We ran MACE-MPA-0 (machine-learned potential) on GeSi5 [C222] ((001) in-plane biaxial strain of -1.5%) and found that its strain energy E_s is 3.622 meV/atom and its mean in-plane stress (negative in compression) is -1.872 GPa.

We ran SOGGA11 on Cd3Hg2S3Te2 [I-4m2] (-1.2% uniaxial strain along [001]) and found that its strain energy E_s is 0.525 meV/atom and its σ_uniaxial (tensile > 0) is -0.327 GPa.

When BiSbO2Se [Cmmm] ((001) in-plane biaxial strain of -2.25%) is calculated with MS1, the strain energy E_s is 11.11 meV/atom and the mean in-plane stress (negative in compression) is -4.345 GPa.

When Sr2SH2 [P-3m1] (+4.5% shear strain between [1-100] and [0001]) is calculated with vdW-DF-cx, the strain energy E_s is 4.297 meV/atom and the σ_shear is 1.470 GPa.

When Zr4PSe5 [C2/m] (+2.4% (001) biaxial strain, out-of-plane dimension fixed) is calculated with HSE06, the strain energy E_s is 14.23 meV/atom and the mean in-plane stress (negative in compression) is 3.898 GPa.

We ran PET-MAD-S 1.6 (machine-learned potential) on Li2RaGeSe4 [I-42m] (uniaxially strained by -2.4% along [100], zero transverse strain) and found that its strain energy E_s is 2.798 meV/atom and its σ_uniaxial (tensile > 0) is -1.433 GPa.

We ran PET-OMat-S (machine-learned potential) on Mg2ScNi9 [R-3m] ((0001) in-plane biaxial strain of +1%) and found that its strain energy E_s is 2.203 meV/atom and its mean in-plane stress (negative in compression) is 2.684 GPa.

We ran GFN1-xTB (tight binding) on an atomically thin sheet of WS2 (tungsten(IV) sulfide) (-1% in-plane biaxial strain) and found that its strain energy E_s is 2.652 meV/atom and its avg. in-plane σ_2D (tension > 0) is -1.456 N/m.

We ran PET-OMat-S (machine-learned potential) on ordered Ba0.5Ca0.5SrZnBi2 [Cm] ((001) in-plane biaxial strain of +1.5%) and found that its strain energy E_s is 2.176 meV/atom and its mean in-plane stress (negative in compression) is 0.672 GPa.

We ran PET-OMat-S+D3(BJ) (machine-learned potential) on ordered Bi2S1.5Te1.5 [Cm] ((0001) in-plane biaxial strain of -1.5%) and found that its strain energy E_s is 2.851 meV/atom and its mean in-plane stress (negative in compression) is -1.016 GPa.

We ran MACE-MPA-0 (machine-learned potential) on TiPd2 [I4/mmm] (+3% [100] uniaxial strain) and found that its strain energy E_s is -0.330 meV/atom and its σ_uniaxial (tensile > 0) is -0.185 GPa.

We ran SevenNet-l3i5 (machine-learned potential) on PbSnO3 [R-3] (+4.5% uniaxial strain along [1-100], other dimensions held) and found that its strain energy E_s is 14.13 meV/atom and its σ_uniaxial (tensile > 0) is 5.591 GPa.

We ran MEAM (force field) on Fe2Mn [C2/m] (+3% uniaxial strain along [010]) and found that its strain energy E_s is 2.431 meV/atom and its σ_uniaxial (tensile > 0) is 2.258 GPa.

We ran PET-OMAD-S (machine-learned potential) on ordered CsSrP0.5As0.5 [P4mm] (-2.25% (001) biaxial strain, out-of-plane dimension fixed) and found that its strain energy E_s is 5.541 meV/atom and its mean in-plane stress (negative in compression) is -1.071 GPa.

When RuBi4Br2 [I4/m] ((110) in-plane biaxial strain of +3%) is calculated with PET-OMat-S+D3(BJ) (machine-learned potential) (remark: doubtful: the cells may differ in a second way, such as a distortion that only some of them made, so their differences needn't come from the stated change), the strain energy E_s is -0.201 meV/atom and the mean in-plane stress (negative in compression) is 0.241 GPa.

When PtNi [Pmmn] (+1% [001] uniaxial strain) is calculated with PBEsol, the strain energy E_s is 0.897 meV/atom and the σ_uniaxial (tensile > 0) is 1.915 GPa.